Crystal  System  Theory  Remark  Band shift due to the defect at cation plane 1, relative to EF [eV]  Band shift due to the defect at cation plane 2, relative to EF [eV]  Band shift due to the defect at cation plane 3, relative to EF [eV]  Band shift due to the defect at cation plane 4, relative to EF [eV]  Band shift due to the defect at cation plane 5, relative to EF [eV]  Band shift due to the defect at cation plane 6, relative to EF [eV]
RuAl(110)/wz-AlN(0001)/RuAl(110) stack in short circuit  8 cation planes thick, CsCl-type RuAl strained to fit the film, abrupt single-domain model, polarized from bottom to top, with one N vacancy in the outermost layer at the top interface, one per 83 Å², neutral cell, planes counted from the interface that the polarization points away from  r2SCAN+rVV10  not checked against measurements; the electrode is strained by up to 6.2%; an electrode reconstructed  -0.04  -0.13  -0.22  -0.32  -0.41  -0.46
metal–ferroelectric–metal stack (Pca2_1 Hf0.5Zr0.5O2 (001) film, ZrN (001) electrodes, short-circuited)  8 cation planes thick, ordered alloy, rock-salt ZrN strained to fit the film, abrupt single-domain model, polarization counted from cubic fluorite, polarized from bottom to top, with one O moved from the film's outermost layer into the electrode at the top interface, one per 53 Å², neutral cell, planes counted from the interface that the polarization points away from  r2SCAN+rVV10  not checked against measurements  -0.10  -0.09  -0.07  -0.05  -0.05  -0.06
wurtzite-structured Al0.67Sc0.33N(0001) thin film with ruthenium (0001) top and bottom electrodes shorted together  8 cation planes thick, ordered alloy with zigzag chains of the rarer cation, hcp Ru strained to fit the film, abrupt single-domain model, polarized from bottom to top, with one N moved from the film's outermost layer into the electrode at the top interface, one per 83 Å², neutral cell, planes counted from the interface that the polarization points away from  r2SCAN+rVV10  not checked against measurements  -0.02  -0.06  -0.11  -0.17  -0.25  -0.28